Simulation summary

crystal  space group  theory  remark  E_mix (ref. In2SbBi and Al2SbBi, both P4mm) [meV atom⁻¹]
orthorhombic ordered Al0.5In1.5SbBi  Fmm2, #42  PBE+D3  doubtful: it includes the strain energy of another functional's geometry  17.73
orthorhombic AlInSbBi  Pmm2, #25  r2SCAN+rVV10  doubtful: it includes the strain energy of another functional's geometry  68.15
orthorhombic ordered Al1.5In0.5SbBi  Fmm2, #42  MACE-MPA-0 (machine-learned potential)  doubtful: it includes the strain energy of another functional's geometry  37.36